Computed values

NaBeP (P4/nmm) by r2SCAN -> formation energy per atom -0.56 eV/atom
CsMn3O6 (Cm) by r2SCAN -> formation energy per atom -2.08 eV/atom
Ag₂AuAsS₄ (Pmn2₁) by r2SCAN+rVV10 -> formation energy per atom -0.07 eV/atom
Na₂Tl₃MnO₄ (P1) by r2SCAN -> formation energy per atom -1.21 eV/atom
montroydite (HgO) (Pnma) by r2SCAN+rVV10 -> formation energy per atom -0.45 eV/atom [observed: formation enthalpy -90.83 kJ/mol (montroydite (red, orthorhombic), 298.15 K)]
Ta₉Te₄ (R3̄m) by r2SCAN+rVV10 -> formation energy per atom -0.01 eV/atom
CsRb₂K₂Br₅ (C2/m) by r2SCAN -> formation energy per atom -1.95 eV/atom
K₃Bi (P6₃/m) by r2SCAN+rVV10 -> formation energy per atom -0.45 eV/atom [observed: K3Bi (P63/mmc): formation enthalpy -226.5 kJ/mol]